When [Si(OH)4](aq) + C3H6O3(aq) = [Si(C3H5O3)(OH)3](aq) + H2O (ligand, in any protonation state: L-lactate) is calculated with DLPNO-CCSD(T)/CBS//B3LYP-D4 plus ωB97M-V/SMD solvation with no outer waters (remark: not checked against measurements, and ωB97M-V/SMD's mean absolute error on binding constants is 8.1 log units), the log10 of the equilibrium constant at 25 °C is -2.5. We ran RPBE ΔSCF on r²SCAN+rVV10 geometries on a C atom (in C6H17N3Si; bonded to 3 H and N; C-N 1.47 Å; one of 4 alike) of reacted SiH(NMe2)3 (split into C6H18N3Si (on W) and H (on W)) on adsorbate-free W (110) facet (adsorption density 0.88 nm⁻²) (remark: not checked against measurements; other products may be lower) and found that its core-level C 1s binding-energy shift (relative to C bonded to 3 H and N in gaseous SiH(NMe2)3, after adding the adsorbate-free surface's work function) is -0.75 eV. We ran r²SCAN+rVV10 on MeSO3H adsorbed on bare Ru(0001) (coverage 0.99 per nm², reacted: split into CH3SO2 (on Ru) and OH (on Ru), 1 S-O bond opened) (remark: this method missed its lab check; other products may be lower) and found that its reactive adsorption energy from the gas (negative if exothermic) is -3.21 eV. When the etch step (*O)2SiF2 + CH2F2(g) → (*O)SiF3 + *OCH2F (CH2F2 breaking the Si-O back bond) on α-quartz SiO2(0001) with a silanol number of 9.7 OH/nm² (all geminal) (1.44 nm² slab model) is calculated with r²SCAN+rVV10 (remark: charges from the smooth valence density), the total Bader charge of the atoms that came from the gas (at the transition state) is -0.12 e and the total Bader charge of the atoms that came from the gas (with the products adsorbed) is -0.26 e. We ran r²SCAN with half a core hole on a hydroxyl's O at interstitial H (charge +1) in low-density amorphous structure of InGaZnO4 at 5.24 grams per cubic centimetre (remark: such values missed their lab check; a learned potential made the glass; some sites aren't minima in HSE06; some sites include a lasting rearrangement of the glass) and found that its shift of the centroid of the O K-edge absorption (relative to the same atom without the defect, mean over the 3 sites where it's bonded to 1 In and 1 Ga) is 1.53 eV and its shift of the centroid of the O K-edge absorption (relative to the same atom without the defect, mean over the 3 sites where it's bonded to 1 In and 2 Zn) is 1.22 eV. When an O atom (bonded to 1 In, 1 Ga and 1 Zn at 1.79 to 2.09 Å) in amorphous In-Ga-Zn oxide (In:Ga:Zn = 1:1:4) (defect-free, quenched sample 4) is calculated with LAK on r²SCAN geometries (remark: such values missed their lab check; a learned potential made the glass), the quadrupole coupling C_Q of ¹⁷O is 4.01 MHz. When a layer of atomic F on the Si-terminated IrSi(011) surface (axes b < a < c, 10.2 F atoms/nm²) is calculated with r²SCAN+rVV10 on rescaled rev-vdW-DF2 geometries (remark: the same calculation in rev-vdW-DF2 missed its lab check on pure metals; metastable, as a structure with another adatom moved lies lower), the mean adsorption energy per F atom (F taken from gaseous HF minus ½ H2, negative if exothermic) is -1.05 eV. When single Mg atom on Se-deficient freestanding monolayer 1T-PtSe2, one Se atom removed from the top surface (saddle-point geometry for through-sheet diffusion) is calculated with r²SCAN+rVV10, the height above the sheet's mid-plane is -0.58 Å, the Bader charge of Mg is 1.62 e, the Hirshfeld moment of Mg is 0.00 μB, the net spin moment is 0 μB, the shortest Mg-Pt distance is 2.47 Å and the shortest Mg-Se distance is 2.52 Å.